DFT results

- diamond cubic Si, H-C pair (H<sub>i</sub>–C<sub>Si</sub>), charge 0, spin 1/2, about C3v symmetry, nucleus: Si with 4 Si at 2.31 to 2.35 Å, 2.31 Å from the atom with the most spin, mean of 3 alike: HSE06 (remark: the isotropic part lacks core polarization) ²⁹Si isotropic hyperfine coupling constant 14.7 MHz, anisotropic ²⁹Si hyperfine constant b (A∥ = a + 2b) 0.91 MHz
- 4H-SiC, O-B pair (O<sub>C</sub>–B<sub>Si</sub>), 4H polytype, charge 0, spin 1/2, on the hexagonal site of C and the quasi-cubic site of Si, about Cs symmetry, nucleus: Si with 1 O at 1.85 Å and 3 C at 1.85 to 1.86 Å, 3.6 Å from the atom with the most spin, mean of 2 alike: HSE06 (remark: rough, as it's sensitive to the k-mesh; the isotropic part lacks core polarization) ²⁹Si isotropic hyperfine coupling constant -17.7 MHz, anisotropic ²⁹Si hyperfine constant b (A∥ = a + 2b) -3.80 MHz
- β-Si3N4 [P63/m], interstitial Ta, charge +2, spin 3/2, about S6 symmetry, nucleus: Si with 4 N at 1.70 to 1.78 Å, 2.85 Å from the atom with the most spin, mean of 6 alike: HSE06 (remark: the isotropic part lacks core polarization) ²⁹Si isotropic hyperfine coupling constant -1.49 MHz, anisotropic ²⁹Si hyperfine constant b (A∥ = a + 2b) -0.52 MHz